Relaxed structures from a DFT study of an O vacancy near the interface of SiO2 on Si(110)

They can include metastable forms and reference structures, such as a clean host or a free molecule. Learned potentials proposed many of the starting structures, and made any amorphous part.

A periodic cell (H12O145Si304), relaxed in HSE06:
461
Lattice="10.8886 11.5491 0 -10.8886 11.5491 0 -0.1241 0.8352 31.0585" pbc="T T T"
Si 1.532 4.094 0.521
Si -9.382 11.866 0.636
Si 1.502 11.861 0.64
Si -2.965 13.708 0.64
Si 1.516 15.641 0.552
Si -2.931 17.648 0.649
Si 2.872 6.039 0.697
Si -2.941 6.089 0.656
Si 1.443 7.893 0.672
Si -8.164 9.869 0.735
Si 2.725 9.865 0.728
Si 7.921 13.714 0.658
Si 2.85 17.596 0.7
Si 1.432 19.455 0.691
Si -2.853 9.941 0.801
Si 8.053 9.935 0.807
Si -4.301 11.775 0.794
Si -7.983 13.748 0.767
Si 2.902 13.748 0.793
Si -4.218 8.039 0.871
Si 6.673 8.042 0.858
Si 6.617 11.768 0.859
Si -4.206 15.689 0.855
Si 6.667 15.687 0.873
Si 0.025 4.12 2.421
Si -1.394 13.745 2.449
Si 0.016 15.664 2.443
Si 0.004 0.296 2.501
Si -1.387 2.203 2.452
Si -1.374 6.042 2.456
Si -0.014 7.963 2.544
Si 0.004 11.845 2.507
Si -1.375 17.593 2.461
Si -1.364 9.912 2.613
Si -0.012 19.511 2.564
Si -1.356 21.457 2.62
Si 4.072 6.04 2.714
Si -6.897 9.885 2.716
Si 3.989 9.884 2.715
Si 4.064 17.591 2.713
Si -5.513 7.994 2.792
Si 5.377 7.997 2.782
Si -5.545 11.8 2.753
Si 5.339 11.8 2.787
Si -6.823 13.763 2.78
Si 4.053 13.758 2.809
Si -5.477 15.676 2.79
Si 5.396 15.673 2.804
Si 1.285 4.128 4.465
Si -2.699 6.043 4.465
Si 1.291 7.965 4.529
Si -9.596 11.833 4.507
Si 1.289 11.829 4.515
Si -2.706 13.744 4.46
Si 8.184 13.747 4.463
Si 1.281 15.676 4.479
Si -2.702 17.594 4.466
Si 1.295 19.515 4.539
Si 2.649 6.045 4.564
Si -4.06 7.97 4.607
Si 6.827 7.972 4.603
Si -8.257 9.898 4.595
Si -2.709 9.9 4.557
Si 2.63 9.896 4.594
Si 8.179 9.9 4.559
Si -4.072 11.819 4.567
Si 6.819 11.821 4.588
Si -8.251 13.758 4.604
Si 2.629 13.756 4.628
Si -4.05 15.672 4.608
Si 6.837 15.673 4.612
Si 2.648 17.593 4.567
Si -1.387 2.197 6.425
Si -0.035 4.125 6.424
Si -1.389 6.049 6.431
Si -1.39 13.744 6.424
Si -0.042 15.675 6.429
Si -1.392 17.6 6.432
Si -0.032 0.276 6.456
Si 4.055 6.044 6.466
Si -5.464 7.969 6.497
Si -0.034 7.968 6.473
Si 5.423 7.969 6.494
Si -6.831 9.898 6.476
Si -1.382 9.896 6.49
Si 4.055 9.898 6.477
Si -5.465 11.826 6.471
Si -0.035 11.823 6.461
Si 5.423 11.826 6.486
Si -6.833 13.752 6.484
Si 4.057 13.752 6.497
Si -5.459 15.673 6.492
Si 5.431 15.672 6.497
Si 4.057 17.592 6.464
Si -0.034 19.518 6.477
Si -1.381 21.447 6.491
Si 1.34 4.123 8.356
Si -2.753 6.049 8.361
Si 2.706 6.045 8.394
Si -4.115 7.971 8.422
Si 1.348 7.97 8.388
Si 6.77 7.973 8.421
Si -8.179 9.896 8.408
Si -2.756 9.895 8.399
Si 2.708 9.896 8.409
Si 8.133 9.896 8.4
Si -9.541 11.822 8.376
Si -4.115 11.822 8.396
Si 1.346 11.822 8.379
Si 6.776 11.823 8.406
Si -8.185 13.749 8.401
Si -2.754 13.747 8.354
Si 2.702 13.75 8.409
Si 8.139 13.747 8.357
Si -4.113 15.672 8.41
Si 1.338 15.673 8.354
Si 6.78 15.672 8.414
Si -2.757 17.599 8.359
Si 2.706 17.594 8.388
Si 1.349 19.52 8.389
Si -1.379 2.195 10.276
Si -0.022 4.125 10.285
Si 4.061 6.048 10.324
Si -1.38 6.052 10.278
Si -0.012 7.972 10.316
Si -6.826 9.894 10.34
Si -1.376 9.893 10.307
Si 4.061 9.896 10.342
Si -10.907 11.818 10.299
Si -5.469 11.82 10.32
Si -0.02 11.819 10.3
Si 5.42 11.821 10.327
Si -6.831 13.746 10.324
Si -1.383 13.745 10.272
Si 4.059 13.747 10.328
Si -5.47 15.671 10.329
Si -0.026 15.675 10.275
Si 5.421 15.671 10.331
Si -1.384 17.603 10.274
Si 4.064 17.597 10.313
Si -0.013 19.521 10.314
Si -1.377 21.442 10.307
Si -5.464 7.972 10.352
Si 5.421 7.973 10.351
Si 1.336 4.129 12.219
Si 2.703 6.049 12.245
Si -2.734 6.051 12.205
Si -2.724 9.893 12.233
Si 8.161 9.893 12.233
Si -9.553 11.809 12.232
Si -4.094 11.808 12.228
Si 1.336 11.812 12.232
Si 6.795 11.81 12.232
Si -8.205 13.743 12.231
Si -2.744 13.742 12.195
Si 2.683 13.745 12.232
Si 8.149 13.743 12.199
Si -4.097 15.674 12.235
Si 1.335 15.68 12.201
Si 6.795 15.673 12.237
Si -2.74 17.602 12.2
Si 2.703 17.6 12.227
Si -4.094 7.98 12.274
Si 1.343 7.974 12.257
Si 6.788 7.98 12.274
Si -8.182 9.895 12.27
Si 2.704 9.898 12.27
Si 1.341 19.523 12.252
Si -1.356 2.192 14.097
Si -0.014 4.121 14.149
Si -1.376 6.056 14.122
Si -5.461 11.818 14.143
Si 5.429 11.821 14.146
Si -6.811 13.73 14.119
Si -1.359 13.737 14.09
Si 4.078 13.731 14.119
Si -5.473 15.661 14.147
Si -0.023 15.672 14.12
Si 5.421 15.661 14.148
Si -1.384 17.608 14.115
Si 4.093 17.616 14.128
Si 4.082 6.063 14.158
Si -5.456 7.988 14.21
Si -0.009 7.97 14.192
Si 5.418 7.989 14.207
Si -6.838 9.897 14.219
Si -1.379 9.884 14.167
Si 4.046 9.902 14.22
Si -0.016 11.811 14.159
Si -0.015 19.523 14.185
Si -1.387 21.435 14.167
Si -0.018 23.361 14.158
Si 1.47 15.653 15.944
Si 1.466 4.102 15.996
Si -2.786 6.044 15.996
Si -2.797 9.898 16.049
Si 8.076 9.897 16.047
Si -4.089 11.847 16.048
Si -2.667 13.745 16.02
Si 8.23 13.753 16.031
Si -4.088 15.637 16.041
Si 6.803 15.641 16.047
Si -2.812 17.602 15.978
Si 2.722 17.615 16.02
Si 2.724 6.059 16.073
Si -9.55 11.85 16.09
Si 1.333 11.843 16.097
Si 6.8 11.856 16.052
Si -8.104 13.713 16.061
Si 2.778 13.71 16.056
Si 1.306 19.515 16.148
Si -4.165 7.977 16.194
Si 1.307 7.96 16.163
Si 6.698 7.979 16.191
Si -8.213 9.897 16.165
Si 2.674 9.893 16.169
Si -1.357 5.926 17.826
Si 0.185 15.747 17.843
Si -1.378 17.489 17.793
Si -1.233 2.34 17.939
Si 0.221 4.19 17.938
Si -1.236 13.879 17.915
Si -1.458 21.52 17.936
Si 4.039 5.947 18.023
Si -0.196 7.96 18.016
Si -1.46 9.958 17.955
Si -5.416 11.786 17.989
Si -0.038 11.821 18.032
Si 5.466 11.788 17.989
Si -6.747 13.72 17.997
Si 4.133 13.724 17.993
Si -5.408 15.642 17.996
Si 5.467 15.651 17.993
Si 4.04 17.523 17.955
Si -0.204 19.516 17.995
Si -0.035 23.377 18.019
Si -5.605 7.934 18.151
Si 5.272 7.924 18.165
Si -6.895 9.976 18.15
Si 3.992 9.973 18.155
O -2.3 5.507 19.119
O -2.264 14.306 19.132
O 8.597 14.307 19.134
O -2.284 17.056 19.107
H -7.648 13.731 19.186
H 3.232 13.736 19.182
O -2.347 10.081 19.343
O 8.567 10.124 19.336
O -4.451 11.691 19.319
O 6.432 11.694 19.318
O 1.001 15.898 19.281
O 3.113 17.467 19.308
O 1.034 4.322 19.388
O 3.184 5.812 19.423
O -10.019 11.617 19.377
O 0.866 11.622 19.394
O -4.491 15.659 19.371
O 6.374 15.671 19.376
O -7.75 10.306 19.535
O 3.132 10.306 19.535
O -4.814 7.668 19.588
O 6.109 7.675 19.579
Si -2.934 4.135 19.702
Si -2.91 15.682 19.696
Si -3.45 10.833 20.246
Si 7.453 10.855 20.239
Si 1.907 16.885 20.198
Si 1.949 5.299 20.323
Si 0.317 7.923 20.298
Si -9.114 10.682 20.341
Si 0.296 19.49 20.279
Si 1.774 10.679 20.35
O 1.07 9.285 20.748
O 1.072 20.836 20.738
O 1.103 6.59 20.797
O 1.055 18.134 20.761
H -1.023 19.507 20.936
H -1.001 7.921 20.957
Si -4.788 8.18 21.114
Si 6.135 8.19 21.103
O -4.224 9.693 21.09
O 6.712 9.695 21.083
O -2.606 4.13 21.258
O -2.787 11.869 21.291
O 8.087 11.904 21.29
O -2.58 15.683 21.251
O 2.482 16.074 21.457
O 2.462 4.559 21.669
O -8.938 11.5 21.714
O 1.955 11.475 21.734
O -6.268 8.219 21.784
O 4.649 8.268 21.753
O -3.921 7.199 22.087
O -3.911 18.75 22.089
O -5.929 15.511 22.347
O 3.082 13.665 22.353
O 4.934 15.538 22.354
O -7.849 13.681 22.474
Si 3.34 15.249 22.517
Si -2.178 4.59 22.722
Si -7.514 15.255 22.704
Si -2.151 16.149 22.712
O -1.725 6.15 22.815
Si -3.169 12.371 22.779
Si 7.667 12.377 22.778
O -4.253 13.556 22.764
O 6.573 13.554 22.767
O -1.701 17.711 22.789
Si 2.083 12.542 22.938
Si -8.849 12.517 22.963
O -0.944 3.702 23.238
O -0.917 15.268 23.234
Si -2.816 7.257 23.285
Si -2.787 18.815 23.273
O 0.654 1.655 23.445
Si -6.452 8.335 23.389
Si 4.443 8.373 23.353
O 0.71 13.244 23.426
Si -4.787 14.949 23.366
Si 6.061 14.954 23.371
O -2.477 20.409 23.429
O -2.486 8.845 23.456
O 6.977 11.146 23.528
O -3.538 4.358 23.587
O -3.856 11.16 23.562
O -1.841 12.818 23.552
O 8.976 12.822 23.585
O -3.509 15.921 23.582
O 3.229 9.344 23.726
O -7.701 9.265 23.754
O 4.029 6.904 23.912
Si -0.724 2.276 23.976
O -5.082 8.934 24.023
O 5.822 8.896 24.038
Si -0.676 13.843 23.962
O 4.115 18.415 24.006
O 2.925 15.602 24.051
Si -3.669 9.708 24.193
Si 7.224 9.708 24.173
O -8.259 11.737 24.252
O 2.698 11.812 24.251
H 0.426 9.223 24.553
O 0.822 10.09 24.633
O 0.766 21.555 24.633
H 0.355 20.692 24.66
O -3.113 6.831 24.84
Si -8.529 10.225 24.759
Si 2.419 10.296 24.751
O -5.542 14.799 24.805
O 5.325 14.805 24.814
O -3.039 18.399 24.838
Si -7.092 15.287 25.059
Si 3.886 15.341 25.337
Si 3.488 6.693 25.425
O 1.897 7.015 25.538
Si 3.616 18.243 25.54
O -0.8 2.543 25.577
O -0.772 14.093 25.567
O 7.622 9.953 25.716
O 2.015 18.506 25.659
O 3.774 5.168 25.841
O -3.31 9.92 25.751
O -0.672 7.182 25.92
O -0.585 18.705 25.93
O -1.853 4.888 26.136
Si -2.135 6.478 26.085
O -7.793 14.215 26.061
O -1.812 16.441 26.139
O 4.008 16.773 26.087
Si -2.068 18.034 26.084
O 4.281 7.745 26.345
O -8.02 9.993 26.282
O 2.933 10.023 26.268
H 6.536 12.208 26.264
H -4.219 12.257 26.277
O 3.249 14.233 26.304
O -6.504 7.832 26.375
Si 0.752 7.071 26.679
Si -1.415 14.996 26.745
Si 0.818 18.584 26.738
Si -1.442 3.451 26.753
Si -4.121 10.888 26.781
Si 6.766 10.854 26.769
O 5.381 10.095 27.003
O -5.582 10.272 26.982
Si 4.075 9.189 27.053
Si -6.811 9.261 27.068
O -2.808 7.036 27.438
O -2.741 14.358 27.432
O 8.131 14.352 27.446
O -2.75 18.608 27.429
O 0.868 5.793 27.628
O 0.996 8.33 27.646
O -9.493 12.849 27.569
O 1.384 12.849 27.604
Si -8.234 13.858 27.572
Si 2.656 13.828 27.737
O 0.895 17.313 27.699
O 1.013 19.854 27.7
O -0.4 3.611 27.981
O -0.39 15.139 27.991
O -3.393 10.871 28.221
O 7.52 10.918 28.191
O 2.208 3.667 28.34
O -1.011 12.018 28.374
O 9.901 12.045 28.379
O -7.066 13.135 28.437
Si 0.831 4.483 28.545
O -1.195 9.421 28.527
O 2.188 15.176 28.506
O -1.185 20.999 28.518
O 3.836 8.82 28.614
O -7.036 8.882 28.628
O 3.758 13.041 28.625
Si 0.809 16.008 28.618
O -3.51 4.952 28.745
O -3.426 16.524 28.742
Si -3.497 6.548 28.806
Si -10.306 12.129 28.757
Si 0.553 12.114 28.773
Si -3.399 14.929 28.799
Si 7.454 14.906 28.809
Si -3.451 18.119 28.794
O -5.009 7.118 28.894
Si 0.371 9.178 28.853
O 1.125 10.607 28.936
Si -1.953 10.802 28.894
Si 8.949 10.834 28.887
O 5.933 14.396 28.895
O -4.933 14.472 28.892
O -4.977 18.661 28.871
Si 0.373 20.742 28.868
O 1.141 22.166 28.929
Si -6.153 7.982 29.648
Si 4.758 7.96 29.635
Si -6.098 13.651 29.625
Si 4.801 13.609 29.717
O 0.642 4.86 30.106
O -2.618 6.992 30.105
O -2.562 14.467 30.118
O 8.302 14.47 30.13
O -2.595 18.579 30.103
O -10.161 12.883 30.182
O 0.684 12.864 30.202
O 0.569 16.4 30.168
O 0.514 8.487 30.303
O 0.486 20.073 30.33
O 3.731 18.544 30.446
O 3.775 6.971 30.459
O -2.064 10.88 30.497
O 8.816 10.905 30.488
O -5.399 12.481 30.503
O 5.508 8.978 30.637
H 3.547 10.707 30.649
O 5.515 12.446 30.578
O -6.962 14.571 30.634
O -5.398 8.979 30.665
H -7.345 10.71 30.653
O 3.988 14.577 30.723
H -5.303 16.565 30.794
H 5.578 16.573 30.805
